First-principles data

Formula, Space group, System, Method, Remark, Result
cubic LiTaRhTl, F-43m, -, PBEsol+DMFT, -, maximum long-time d-shell magnetic moment in the paramagnetic phase 0.000 Bohr magnetons; largest unscreened (instantaneous) d-shell local moment 1.223 Bohr magnetons
tetragonal Mn4Fe3Ni, P-4m2, -, PBEsol+DMFT, -, maximum long-time d-shell magnetic moment in the paramagnetic phase 1.295 Bohr magnetons; largest unscreened (instantaneous) d-shell local moment 2.404 Bohr magnetons; m*/m_band 2.219
C3H3IO2, Cmce, at 1 GPa, HSE06+D3(BJ), -, computed Eg^dir 3.538 eV
tetragonal Y2SbO2, I4/mmm, -, r2SCAN, -, lattice parameter a 3.843 Å; cell parameter along the c axis 13.29 Å; D_calc 5.611 g cm⁻³; average nearest-neighbour interatomic distance 2.477 Å
NbV2Ge6, C222, -, r2SCAN, -, computed band gap 0.00 eV
tetragonal GdSbO4, I41/a, -, MACE-MPA-0+D3(BJ) (machine-learned potential), without LO-TO splitting, top zone-centre optical mode 702 1/cm
tetragonal Hg2Mg5S7, I-4m2, -, SevenNet-0 (machine-learned potential), -, VRH shear modulus G 18.81 GPa; Young's modulus E in the Hill approximation 50.35 GPa; elastic stiffness coefficient c11 82.38 GPa; elastic stiffness coefficient c12 28.28 GPa; elastic stiffness coefficient c13 44.50 GPa; elastic stiffness coefficient c33 67.38 GPa
hexagonal Ti2Cd, P63/mmc, -, r2SCAN+SOC, -, total magnetic moment per atom 0.71 μB per atom